crystal	symmetry	case	functional	remark	result
Lu3As2Se	P-3m1, trigonal	-	SevenNet-l3i5 (machine-learned potential)	without LO-TO splitting	top zone-centre optical mode 190 cm^-1
C2H4Sb4	Cc, monoclinic	-	rVV10	-	electron effective mass 0.57 m_0
Hf2ZrS4Se2	P-3m1, trigonal	-	SevenNet-0+D3(BJ) (machine-learned potential)	without LO-TO splitting	top zone-centre optical mode 333 cm^-1
Co3Pt	P-6m2, hexagonal	-	PBEsol+DMFT	-	max. long-lived d moment (PM state) 1.021 μB; highest instantaneous on-site magnetic moment of the d electrons 1.694 μB; ratio of the quasiparticle effective mass to the band mass 2.494
BaPd2Zn5	Immm, orthorhombic	-	r2SCAN meta-GGA	-	formation energy per atom -0.36 eV/atom
Ru7Co	Fm-3m, cubic	-	HISS	-	cell volume per atom 12.7 A^3/atom
Sc3GeN2	P6_3/mmc, hexagonal	-	PET-MAD-S 1.6 (machine-learned potential)	-	cell volume per atom 13.9 A^3/atom
FeCo3Pd	P-1	+1.5% uniaxial strain along [010]	MACE-MPA-0 (machine-learned potential)	-	E(ε) − E(0) 1.561 meV atom⁻¹; uniaxial stress (tension positive) 2.761 GPa